DFT results

Task: estimate the transition-state theory on RPBE with PBEsol's prefactor result for a single Cu adatom on the Ru_0.75Si_0.25 top layer of Ru(0001) (remark: not checked against measurements; the added element's arrangement is assumed).
Answer: hopping rate per path in the easiest direction at 25 °C 5.4e+09 s⁻¹, hopping rate per path in the easiest direction at 100 °C 1.8e+10 s⁻¹ and hopping rate per path in the easiest direction at 250 °C 7e+10 s⁻¹

Q: What does transition-state theory on PBEsol with r2SCAN+rVV10's prefactor give for an isolated Cu adatom on W(100) (remark: the same calculation in r2SCAN+rVV10 missed its lab check on barriers)?
A: The hopping rate per path in the easiest direction at 25 °C is 0.041 s⁻¹, the hopping rate per path in the easiest direction at 100 °C is 26 s⁻¹, the hopping rate per path in the easiest direction at 250 °C is 40000 s⁻¹ and the hopping rate per path in the easiest direction at 400 °C is 2.4e+06 s⁻¹.

Q: What does transition-state theory on r2SCAN+rVV10 with PBEsol's prefactor give for a single Rh adatom on one layer of pseudomorphic Ir on Rh(111) (remark: not checked against measurements; the program warned about an electronic state; the slab's magnetism may be an artefact; the added element's arrangement is assumed)?
A: The hopping rate per path in the easiest direction at 25 °C is 1.4e+08 s⁻¹, the hopping rate per path in the easiest direction at 100 °C is 9.5e+08 s⁻¹, the hopping rate per path in the easiest direction at 250 °C is 8.9e+09 s⁻¹ and the hopping rate per path in the easiest direction at 400 °C is 3e+10 s⁻¹.

Q: What does transition-state theory on r2SCAN+rVV10 give for a lone Al adatom on the bare (010) face of NiSi (space group No. 62 in the Pnma setting, b shortest) (remark: this method missed its lab check on barriers; the thin slab distorts; the surface is metastable, as it has a lower form)?
A: The hopping rate per path in the easiest direction at 25 °C is 0.012 s⁻¹, the hopping rate per path in the easiest direction at 100 °C is 11 s⁻¹, the hopping rate per path in the easiest direction at 250 °C is 26000 s⁻¹ and the hopping rate per path in the easiest direction at 400 °C is 1.9e+06 s⁻¹.

Task: estimate the transition-state theory on r2SCAN+rVV10 result for an isolated Mo adatom on Ir(100) (remark: this method missed its lab check on barriers).
Answer: hopping rate per path in the easiest direction at 25 °C 5.3e-11 s⁻¹, hopping rate per path in the easiest direction at 100 °C 2.1e-06 s⁻¹, hopping rate per path in the easiest direction at 250 °C 0.35 s⁻¹ and hopping rate per path in the easiest direction at 400 °C 280 s⁻¹

Task: estimate the transition-state theory on RPBE with rev-vdW-DF2's prefactor result for a single Ta adatom on bare Ti-terminated TiN(111) (remark: the same calculation in r2SCAN+rVV10 missed its lab check on barriers; the program warned about an electronic state; the slab's magnetism may be an artefact).
Answer: hopping rate per path in the easiest direction at 25 °C 4.6e+08 s⁻¹, hopping rate per path in the easiest direction at 100 °C 2.4e+09 s⁻¹, hopping rate per path in the easiest direction at 250 °C 1.6e+10 s⁻¹ and hopping rate per path in the easiest direction at 400 °C 4.5e+10 s⁻¹

Task: estimate the transition-state theory on PBEsol with r2SCAN+rVV10's prefactor result for an isolated Au adatom on Mo(110) (remark: the same calculation in r2SCAN+rVV10 missed its lab check on barriers).
Answer: hopping rate per path in the easiest direction at 25 °C 6.7e+07 s⁻¹, hopping rate per path in the easiest direction at 100 °C 4.3e+08 s⁻¹, hopping rate per path in the easiest direction at 250 °C 3.5e+09 s⁻¹ and hopping rate per path in the easiest direction at 400 °C 1.1e+10 s⁻¹

Q: What does transition-state theory on RPBE give for a single Ru adatom on the Co_0.75Mg_0.25 top layer of Co(0001) (remark: not checked against measurements; the added element's arrangement is assumed)?
A: The hopping rate per path in the easiest direction at 25 °C is 9.9e-09 s⁻¹, the hopping rate per path in the easiest direction at 100 °C is 0.00013 s⁻¹, the hopping rate per path in the easiest direction at 250 °C is 6.8 s⁻¹ and the hopping rate per path in the easiest direction at 400 °C is 2800 s⁻¹.

Task: estimate the transition-state theory on PBEsol with r2SCAN+rVV10's prefactor result for a single W adatom on Cu(111) under 1.5% of biaxial compression (remark: not checked against measurements; only a scale, as the barrier is under 3 kT).
Answer: hopping rate per path in the easiest direction at 25 °C 3.5e+11 s⁻¹, hopping rate per path in the easiest direction at 100 °C 4.6e+11 s⁻¹, hopping rate per path in the easiest direction at 250 °C 6.1e+11 s⁻¹ and hopping rate per path in the easiest direction at 400 °C 7.2e+11 s⁻¹

Q: What does transition-state theory on r2SCAN+rVV10 with PBEsol's prefactor give for an isolated Si adatom on Ti(0001) (remark: this method missed its lab check on barriers; only a scale, as the barrier is under 3 kT)?
A: The hopping rate per path in the easiest direction at 25 °C is 1.3e+12 s⁻¹, the hopping rate per path in the easiest direction at 100 °C is 1.8e+12 s⁻¹, the hopping rate per path in the easiest direction at 250 °C is 2.6e+12 s⁻¹ and the hopping rate per path in the easiest direction at 400 °C is 3.1e+12 s⁻¹.

Q: What does transition-state theory on rev-vdW-DF2 with r2SCAN+rVV10's prefactor give for an individual silicon adatom on the surface of monolayer 1T-HfS₂ (remark: the same calculation in r2SCAN+rVV10 missed its lab check on barriers)?
A: The hopping rate per path in the easiest direction at 25 °C is 14000 s⁻¹, the hopping rate per path in the easiest direction at 100 °C is 770000 s⁻¹, the hopping rate per path in the easiest direction at 250 °C is 7.4e+07 s⁻¹ and the hopping rate per path in the easiest direction at 400 °C is 9.2e+08 s⁻¹.

Q: What does transition-state theory on PBEsol with r2SCAN+rVV10's prefactor give for a single Cu adatom on Ta(110) with Cu in a quarter of its top layer (remark: not checked against measurements; the added element's arrangement is assumed)?
A: The hopping rate per path in the easiest direction at 25 °C is 2900 s⁻¹, the hopping rate per path in the easiest direction at 100 °C is 180000 s⁻¹, the hopping rate per path in the easiest direction at 250 °C is 2.1e+07 s⁻¹ and the hopping rate per path in the easiest direction at 400 °C is 2.8e+08 s⁻¹.

Q: What does transition-state theory on RPBE with PBEsol's prefactor give for an isolated Mo adatom on Zr(0001) (remark: the same calculation in r2SCAN+rVV10 missed its lab check on barriers; the program warned about an electronic state; functionals disagree on its spin; the slab's magnetism may be an artefact)?
A: The hopping rate per path in the easiest direction at 25 °C is 3.9e+06 s⁻¹, the hopping rate per path in the easiest direction at 100 °C is 5.6e+07 s⁻¹, the hopping rate per path in the easiest direction at 250 °C is 1.2e+09 s⁻¹ and the hopping rate per path in the easiest direction at 400 °C is 6.2e+09 s⁻¹.

Q: What does transition-state theory on PBEsol with r2SCAN+rVV10's prefactor give for a single Rh adatom on bare MgO(100) (remark: the same calculation in r2SCAN+rVV10 missed its lab check on barriers)?
A: The hopping rate per path in the easiest direction at 25 °C is 5.5e+09 s⁻¹ and the hopping rate per path in the easiest direction at 100 °C is 1.5e+10 s⁻¹.

Q: What does transition-state theory on r2SCAN+rVV10 give for a single In adatom on clean InP(110) (remark: this method missed its lab check on barriers)?
A: The hopping rate per path in the easiest direction at 25 °C is 8.4e+08 s⁻¹, the hopping rate per path in the easiest direction at 100 °C is 3.7e+09 s⁻¹, the hopping rate per path in the easiest direction at 250 °C is 2e+10 s⁻¹ and the hopping rate per path in the easiest direction at 400 °C is 5.1e+10 s⁻¹.

Task: estimate the transition-state theory on rev-vdW-DF2 result for an isolated N atom on pristine W₂N(001) (tetragonal, prototype β-Mo₂N) (remark: the same calculation in r2SCAN+rVV10 missed its lab check on barriers; the adatom is metastable, as it's lower once it enters or rearranges the surface; the surface is metastable, as it has a lower form).
Answer: hopping rate per path in the easiest direction at 25 °C 2.4 s⁻¹, hopping rate per path in the easiest direction at 100 °C 850 s⁻¹, hopping rate per path in the easiest direction at 250 °C 700000 s⁻¹ and hopping rate per path in the easiest direction at 400 °C 2.8e+07 s⁻¹

Task: estimate the transition-state theory on HSE06//r2SCAN+rVV10 with r2SCAN+rVV10's prefactor result for a single N adatom on bare AlN(10-10) (remark: the same calculation in r2SCAN+rVV10 missed its lab check on barriers; assumes that the spin changes freely along the path).
Answer: hopping rate per path in the easiest direction at 25 °C 4.2e-18 s⁻¹, hopping rate per path in the easiest direction at 100 °C 6.1e-12 s⁻¹, hopping rate per path in the easiest direction at 250 °C 6.6e-05 s⁻¹ and hopping rate per path in the easiest direction at 400 °C 0.54 s⁻¹

Task: estimate the transition-state theory on r2SCAN+rVV10 result for a single Pt adatom on monolayer MoS2 (remark: this method missed its lab check on barriers).
Answer: hopping rate per path in the easiest direction at 25 °C 35 s⁻¹, hopping rate per path in the easiest direction at 100 °C 5800 s⁻¹, hopping rate per path in the easiest direction at 250 °C 2e+06 s⁻¹ and hopping rate per path in the easiest direction at 400 °C 4.9e+07 s⁻¹

Task: estimate the transition-state theory on r2SCAN+rVV10 result for an adsorbed Co monomer on Si(100)-(2×1) with one H at each end of every surface dimer (remark: this method missed its lab check on barriers; a lower route may have been missed; it lies within the top layers, so is no ordinary adatom).
Answer: hopping rate per path in the easiest direction at 25 °C 8.9e-17 s⁻¹, hopping rate per path in the easiest direction at 100 °C 6.6e-11 s⁻¹, hopping rate per path in the easiest direction at 250 °C 0.00033 s⁻¹ and hopping rate per path in the easiest direction at 400 °C 1.7 s⁻¹

Task: estimate the transition-state theory on r2SCAN+rVV10 with rev-vdW-DF2's prefactor result for an isolated Cl adatom on clean β-Mo₂N(001) (remark: this method missed its lab check on barriers; the slab's magnetism may be an artefact).
Answer: hopping rate per path in the easiest direction at 25 °C 5.2e+08 s⁻¹, hopping rate per path in the easiest direction at 100 °C 2.7e+09 s⁻¹, hopping rate per path in the easiest direction at 250 °C 1.8e+10 s⁻¹ and hopping rate per path in the easiest direction at 400 °C 4.9e+10 s⁻¹

Q: What does transition-state theory on r2SCAN+rVV10 with PBEsol's prefactor give for an isolated Ag adatom on Pd(111) (remark: this method missed its lab check on barriers; the slab's magnetism may be an artefact; only a scale, as the barrier is under 3 kT)?
A: The hopping rate per path in the easiest direction at 100 °C is 9.7e+10 s⁻¹, the hopping rate per path in the easiest direction at 250 °C is 2.1e+11 s⁻¹ and the hopping rate per path in the easiest direction at 400 °C is 3.2e+11 s⁻¹.

Q: What does transition-state theory on rev-vdW-DF2 give for a lone aluminum adatom on bare cubic-phase TaN(100) with a distorted structure (remark: the same calculation in r2SCAN+rVV10 missed its lab check on barriers; a soft, vacancy-free slab, unlike the real crystal)?
A: The hopping rate per path in the easiest direction at 25 °C is 59 s⁻¹, the hopping rate per path in the easiest direction at 100 °C is 8700 s⁻¹, the hopping rate per path in the easiest direction at 250 °C is 2.6e+06 s⁻¹ and the hopping rate per path in the easiest direction at 400 °C is 6.1e+07 s⁻¹.